Computed values

WC gives Al2Mg3Co6Si in Immm an electronic density of states near the Fermi level (within about 0.4 eV) of 0.656 states/eV per atom.
LDA predicts that Fe3CoPd2Ni6 in Pm has an electronic density of states near the Fermi level (within about 0.4 eV) of 0.967 states/eV per atom, a spin polarization near the Fermi level of -56.76 % and a largest atomic spin magnetic moment of 2.846 μ_B.
mTASK predicts that a neutral Y vacancy in Y2Ir4Ge3Si in P-4m2 (40-atom cell) has an electronic density of states near the Fermi level (within about 0.4 eV) of 0.428 states/eV per atom.
GGA-PBEsol gives v(Sb)^{×} in SbVO4 in I41md (supercell of 24 atoms) (remark: doubtful: the moment doesn't fit the electron count, so bands are partly filled on this k-mesh) an electronic density of states near the Fermi level (within about 0.4 eV) of 0.230 states/eV per atom, a spin polarization near the Fermi level of 68.75 %, a total magnetization of the cell of 2.737 μ_B and a largest atomic spin magnetic moment of 1.100 μ_B.